Within DFT-PBEsol, La$_4$Ni$_4$Fe$_3$RuAl$_8$ (space group I$\bar{4}$2m) (remark: doubtful: the cell and its end members may not have kept one structure) is found to have an energy of mixing ΔE$_{mix}$ (reference states: LaNiRuAl$_2$ and LaNiFeAl$_2$, both in space group P4/nmm) of 2.529 meV per atom.